MACE-MPA-0 (machine-learned potential) predicts that a substitutional Mg impurity at the vanadium site in SeV in Cmcm (1 of 16 replaced) (remark: doubtful: it relaxed to a cell whose proportions differ from the given one's by over 8%) has an energy of substitution of -1.5 eV.